DFT results

Tl₂MgZrS₄ [C2/c, No. 15]
functional: r²SCAN
formation energy per atom: -1.28 eV/atom

NbReSi [Pnma, No. 62]
functional: r²SCAN
formation energy per atom: -0.47 eV/atom